First-principles data

With GGA-PBEsol, we obtain for Zn3As2O6 (zinc orthoarsenite) in P2_1/c an electron effective mass m* of 0.94 m₀.
With GGA-PBEsol, we obtain for Y4GaScN6 in C2/m an electron effective mass m* of 0.25 m₀.
Calculations on AgSbS2 in P2/c with r²SCAN yield an electron effective mass m* of 0.29 m₀.
Calculations on In3Ga2P2As3 in Cm with r2SCAN+D3(BJ)-ATM yield an electron effective mass m* of 0.05 m₀.
Calculations on Cs2SrZn2Se4 in C2/m with r²SCAN yield an electron effective mass m* of 0.25 m₀.
With r2SCAN+rVV10, we obtain for Cd2Ge2P3As in C2 an electron effective mass m* of 0.08 m₀.
Calculations on a sheet of AgHS in Aem2 (4 layers) with r2SCAN+D3(BJ) yield an electron effective mass m* of 0.68 m₀.
With HSEsol, we obtain for PbCl2F in I4/mmm an electron effective mass m* of 0.28 m₀.
With r2SCAN+D3(BJ)-ATM, we obtain for ZrGeSeTe3 in Cmc21 an electron effective mass m* of 0.46 m₀.
Calculations on WMoS2Te2 in Pm with rev-vdW-DF2 (remark: doubtful) yield an electron effective mass m* of 0.52 m₀.
Calculations on Ba2Hf3O8 in C2/m with GGA-PBEsol (remark: doubtful) yield an electron effective mass m* of 0.72 m₀.
With DFT-LDA, we obtain for a 2D form of Ge4SSe3 in P2_1/m (layer count 1) (remark: doubtful) an electron effective mass m* of 0.21 m₀.
Calculations on half-Heusler NbCoGe with r²SCAN yield an electron effective mass m* of 1.67 m₀.
Calculations on SnZrBr6 in R-3 with rMS-RPBEl yield an electron effective mass m* of 0.56 m₀.
With r²SCAN, we obtain for Zn4Se3Te in I-42m an electron effective mass m* of 0.12 m₀.
Calculations on Cd4HgSe5 in R3m with MGGAC yield an electron effective mass m* of 0.12 m₀.
With GGA-PBEsol, we obtain for Cs2MnBr6 in Fm-3m an electron effective mass m* of 0.65 m₀.
Calculations on BaScAuS3 in Cmcm with HSE yield an electron effective mass m* of 0.88 m₀.
With GGA-PBEsol, we obtain for YScIn4N6 in C2/m an electron effective mass m* of 0.11 m₀.
Calculations on Rb2LiAs in Cmcm with r²SCAN yield an electron effective mass m* of 0.20 m₀.
Calculations on ZnSiO3 (zinc metasilicate) in R3c with AK13 yield an electron effective mass m* of 0.36 m₀.
With r2SCAN+D3(BJ), we obtain for Sn3S4Se2 in C2/m (remark: doubtful) an electron effective mass m* of 0.40 m₀.
Calculations on Cs2CdPb in Cmcm with EV93 yield an electron effective mass m* of 0.54 m₀.
Calculations on a sheet of Hf5S7Se3 in Cm (1 layer) with HISS (remark: doubtful) yield an electron effective mass m* of 0.41 m₀.
With mTASK, we obtain for Na4Se3S in P3m1 an electron effective mass m* of 0.58 m₀.
Calculations on Al5P2AsSb2 in Imm2 with HSE yield an electron effective mass m* of 0.33 m₀.
Calculations on GaSiO3 in P-31m with vdW-DF2 yield an electron effective mass m* of 0.39 m₀.
Calculations on a 2D form of W2Mo3S2Se8 in Cm (layer count 1) with rVV10 yield an electron effective mass m* of 0.53 m₀.
Calculations on InGaSTe in R3m with rVV10 yield an electron effective mass m* of 0.11 m₀.
With mTASK, we obtain for Tl5BiTe4 in C2/m an electron effective mass m* of 0.21 m₀.
Calculations on a 2D form of Mo3S2Se4 in Cm (layer count 1) with rVV10 yield an electron effective mass m* of 0.56 m₀.
With r²SCAN, we obtain for LiAgSO4 in I-4 an electron effective mass m* of 0.62 m₀.